We ran r²SCAN on monoclinic Na2ZnSiS4 (C2, monoclinic) and found that its volume is 21.6 Å³ per atom.